Simulation summary

At the r2SCAN with HSE06 band edges level, a Pb$_{\mathrm{B}}$ center in Al$_7$BN$_8$ in Cm, monoclinic (ordered alloy, at the chemical-potential limit that minimizes the defect formation energy, μ_Pb = 0 eV and μ_B = -1.72 eV referenced to the elements) (remark: the host itself is unstable; the chemical potentials are unsure; not converged with the cell's size; not checked against measurements) shows a defect formation energy ΔH$_D$,q (q = +1, E$_F$ = E$_V$) of -0.89 eV, a defect formation energy ΔH$_D$,q (q = 0, E$_F$ = E$_V$) of 1.89 eV, a defect formation energy ΔH$_D$,q (q = -1, E$_F$ = E$_V$) of 4.84 eV and a formation energy with the Fermi level at midgap of 1.65 eV.
According to r2SCAN with HSE06 band edges, a Mg$_{\mathrm{i}}$ center in ordered In$_{0.5}$Al$_{0.5}$P in P$\bar{4}$m2, tetragonal (optimal growth conditions for doping, Mg at -0.87 eV on a chemical-potential scale where the pure element is 0) (remark: a lower state may be missing; not checked against measurements) has a defect formation energy ΔH$_D$,q (q = +2, E$_F$ = E$_V$) of -0.39 eV and a formation energy with the Fermi level at midgap of 1.88 eV.
At the r2SCAN with HSE06 band edges level, an As$_{\mathrm{O}}$ center in orthorhombic O$_3$PbZr (on the 4e site with 2 Zr + 2 Pb neighbours at a mean 2.33 Å, in the growth that favours it most, with chemical potentials relative to the elements of -0.07 eV for As and -2.35 eV for O) (remark: an unsure finite-size correction; not checked against measurements) shows a defect formation energy ΔH$_D$,q (q = +7, E$_F$ = E$_V$) of -8.03 eV.
At the HSE06 level, a K$_{\mathrm{Si}}$ center in CN$_4$Si$_2$ in Aea2, orthorhombic (using elemental reference phases for the atomic chemical potentials) (remark: not checked against measurements) shows a defect formation energy ΔH$_D$,q (q = -3, E$_F$ = E$_V$) of 15.20 eV.
At the r2SCAN with HSE06 band edges level, an Y$_{\mathrm{Zn}}$ center in ordered Mg$_{0.5}$Zn$_{0.5}$O in Pmc2$_1$, orthorhombic (ordered alloy, at the chemical-potential limit that minimizes the defect formation energy, μ_Y = -4.76 eV and μ_Zn = 0 eV referenced to the elements) (remark: the host itself is unstable; the chemical potentials are unsure; not checked against measurements) shows a defect formation energy ΔH$_D$,q (q = +1, E$_F$ = E$_V$) of -1.84 eV and a formation energy with the Fermi level at midgap of 0.09 eV.
At the r2SCAN+rVV10 with HSE06 band edges + a hydrogenic model with r2SCAN's band mass level, a Li$_{\mathrm{Bi}}$ center in rhombohedral Bi$_2$Se$_3$ in R$\bar{3}$m, rhombohedral (dopant-favourable growth limit, (Δμ_Li, Δμ_Bi) = (-2.21, -1.09) eV with respect to the elements) (remark: not checked against measurements) shows a defect formation energy ΔH$_D$,q (q = 0, E$_F$ = E$_V$) of 1.19 eV and a defect formation energy ΔH$_D$,q (q = -1, E$_F$ = E$_V$) of 1.19 eV.
According to r2SCAN+rVV10 with HSE06 band edges, Ge on Te's site in zinc-blende CdTe in F-43m (in the growth that favours it most, with chemical potentials relative to the elements of 0 eV for Ge and -1.03 eV for Te) (remark: not checked against measurements) has a defect formation energy ΔH$_D$,q (q = +3, E$_F$ = E$_V$) of 1.90 eV, a defect formation energy ΔH$_D$,q (q = +2, E$_F$ = E$_V$) of 1.65 eV, a defect formation energy ΔH$_D$,q (q = +1, E$_F$ = E$_V$) of 2.05 eV, a defect formation energy ΔH$_D$,q (q = 0, E$_F$ = E$_V$) of 2.26 eV and a defect formation energy ΔH$_D$,q (q = -2, E$_F$ = E$_V$) of 4.22 eV.
According to r2SCAN with HSE06 band edges, a Mn$_{\mathrm{Bi}}$ center in Aurivillius-phase Bi$_2$O$_9$SrTa$_2$ in Cmc2$_1$, orthorhombic (dopant-favourable growth limit, (Δμ_Mn, Δμ_Bi) = (-2.02, -0.01) eV with respect to the elements) (remark: not checked against measurements) has a defect formation energy ΔH$_D$,q (q = +4, E$_F$ = E$_V$) of -3.46 eV, a defect formation energy ΔH$_D$,q (q = +3, E$_F$ = E$_V$) of -2.64 eV, a defect formation energy ΔH$_D$,q (q = +2, E$_F$ = E$_V$) of -1.43 eV, a defect formation energy ΔH$_D$,q (q = +1, E$_F$ = E$_V$) of -0.55 eV, a defect formation energy ΔH$_D$,q (q = 0, E$_F$ = E$_V$) of 0.95 eV and a defect formation energy ΔH$_D$,q (q = -1, E$_F$ = E$_V$) of 3.77 eV.